According to TASK, Sc₆InYN₈ (R3m, rhombohedral) has an effective mass of electrons of 0.39 mₑ.
According to MACE-MPA-0 (machine-learned potential), MgAu5As (P4/mmm) has a lowest optical-branch frequency at the BZ center (negative for an imaginary mode) of 44.71 cm-1.
At the r²SCAN level, Ga3NSb2 (I-4m2) (remark: without LO-TO splitting) shows a highest Γ-point phonon frequency of 370 cm-1.
According to PBEsol, Ga₄In₂PSb₅ (P3m1, trigonal) (-2.4% biaxial strain in the (11-20) plane) has a lowest optical-branch frequency at the BZ center (negative for an imaginary mode) of 21.28 cm-1.
At the LDA level, GaAlPSb (P222₁, orthorhombic) shows an effective mass of electrons of 0.11 mₑ.
According to HSE06, ScHf5 (P-62m) has a calculated bandgap energy of 0.00 eV.
According to TM, 3R-WS₂ (R3m, rhombohedral) has a calculated bandgap energy of 1.09 eV. In the lab, WS2 (R3m) shows an optical gap of 2.07 eV (3R).
At the r²SCAN+rVV10 level, ZrNb₂Si₆ (C222, orthorhombic) shows an electronic density of states near the Fermi level (within about 0.2 eV) of 0.214 states/eV per atom.